{"formula": "rhombohedral GaAlO3", "sg": "R-3c", "case": "same cell size and shape as InAlO3", "xc": "DFT (PBEsol)", "electron effective mass [m_e]": 0.25}